Simulation summary

DFT-r2SCAN gives the (21-30) surface of kotulskite (PdTe) (P63/mmc) a work function φ of 4.88 eV.